Simulation summary

With hybrid DFT (HSE06), we obtain for Se-site P (P_{Se}) (next to 3 Cr and 1 In) in indium chromium cobalt selenide (InCr4CoSe8) (space group I-4m2) (1/16 substitution) a substitutional energy of 0.49 eV.
Calculations on Sr-site Ir (Ir_{Sr}) in cubic perovskite SrTiO3 (1/8 substitution) with DFT (r2SCAN) (remark: doubtful: the cell's symmetry or starting geometry may have kept it from a lower structure) yield a substitutional energy of 11.33 eV.
With r²SCAN+SOC, we obtain for Ag-site Li (Li_{Ag}) in Mo7Ag intermetallic (space group C2/m) (1/4 substitution) (remark: doubtful: it includes the strain energy of another functional's geometry) a substitutional energy of -0.56 eV.
With SevenNet-0 (machine-learned potential), we obtain for Eu substituting for La in NaLaS2O8 (space group P-1) (1 in 4) a substitutional energy of 2.27 eV.
With r²SCAN+rVV10, we obtain for Ge substituting for O (next to 1 Sn) in Ruddlesden-Popper Ba2SnO4 (space group I4/mmm) (1 in 20) (remark: doubtful: it includes the strain energy of another functional's geometry) a substitutional energy of 7.82 eV.
With SevenNet-l3i5 (machine-learned potential), we obtain for Cu substituting for Pt (next to 8 Fe and 4 Pt) in Fe5Pt3 (space group Cmmm) (1 in 12) a substitutional energy of 0.68 eV.
Calculations on Ga-site Pb (Pb_{Ga}) (4-fold site) in KGa3 intermetallic (space group F222) (1/18 substitution) with DFT (r2SCAN) yield a substitutional energy of 1.12 eV.
With hybrid DFT (HSE06), we obtain for Al-site Ga (Ga_{Al}) in Pd3Al intermetallic (space group P4/mbm) (1/8 substitution) (remark: doubtful: it includes the strain energy of another functional's geometry) a substitutional energy of 0.60 eV.
Calculations on Ni substituting for Pt (8-fold site) in Y2HfPt3Si4 (space group P-4m2) (1 in 9) with DFT (r2SCAN) yield a substitutional energy of 1.47 eV.
Calculations on As-site Se (Se_{As}) in CoAsS (space group P2_13) (1/8 substitution) with LAK (remark: doubtful: it includes the strain energy of another functional's geometry) yield a substitutional energy of 0.67 eV.
With optB88-vdW, we obtain for Sb-site Bi (Bi_{Sb}) in Hf4SbAs2P (space group P-6m2) (1/4 substitution) (remark: doubtful: it includes the strain energy of another functional's geometry) a substitutional energy of 0.85 eV.
Calculations on Ge-site Ga (Ga_{Ge}) (site 1 of 3) in magnesium lanthanum iridium germanide (MgLa2Ir3Ge4) (space group C222) (1/12 substitution) with DFT (r2SCAN) yield a substitutional energy of 0.07 eV.
With DFT (r2SCAN), we obtain for N-site O (O_{N}) in Ta4Al2CN (space group P-3m1) (1/4 substitution) (remark: doubtful) a substitutional energy of -0.48 eV.
With r²SCAN+D3(BJ)-ATM, we obtain for S-site Br (Br_{S}) (site 1 of 8) in hafnium zirconium niobium sulfide (Hf2ZrNbS8) (space group P3m1) (1/32 substitution) a substitutional energy of 0.43 eV.
Calculations on Ge-site Pb (Pb_{Ge}) (8-fold site) in calcium germanide (Ca5Ge3) (space group I4/mcm) (1/12 substitution) with rSCAN (remark: doubtful: it includes the strain energy of another functional's geometry) yield a substitutional energy of -0.22 eV.
With DFT (PBEsol), we obtain for Ge substituting for S in Cu3AsS4 (space group P-43m) (1 in 16) a substitutional energy of 1.24 eV.
Calculations on S-site Cl (Cl_{S}) in ordered Mg0.25Hg0.75S (space group P-43m) (1/32 substitution) with DFT (r2SCAN) yield a substitutional energy of -0.30 eV.
Calculations on vanadium-site Pb (Pb_{V}) in tetragonal MnV2O4 (space group I4_1/amd) (1/8 substitution) with hybrid DFT (HSE06) (remark: not the ground state; doubtful: it includes the strain energy of another functional's geometry) yield a substitutional energy of 5.94 eV.
Calculations on In-site Pb (Pb_{In}) in AgIn2SbTe2 (space group Cm) (1/12 substitution) with PET-OMat-S (machine-learned potential) yield a substitutional energy of 0.56 eV.
Calculations on C-site N (N_{C}) (site 2 of 8) in WSi7C8 (space group Pm) (1/16 substitution) with DFT (PBEsol) yield a substitutional energy of -0.73 eV.
With DFT (r2SCAN), we obtain for Ru-site Ni (Ni_{Ru}) in barium lanthanum ruthenium germanide (BaLaRu2Ge2) (space group P4mm) (1/8 substitution) a substitutional energy of 0.32 eV.
With hybrid DFT (HSE06), we obtain for Sn-site Pb (Pb_{Sn}) in potassium niobium tin oxide (K2NbSnO6) (space group Fm-3m) (1/4 substitution) a substitutional energy of 3.07 eV.
With DFT (PBEsol), we obtain for Nb-site Ru (Ru_{Nb}) in niobium sulfide (Nb3S4) (space group P6_3/m) (1/12 substitution) a substitutional energy of 2.29 eV.
Calculations on In-site Al (Al_{In}) in PdAu3In intermetallic (space group C2/c) (1/6 substitution) with SevenNet-l3i5 (machine-learned potential) yield a substitutional energy of -0.34 eV.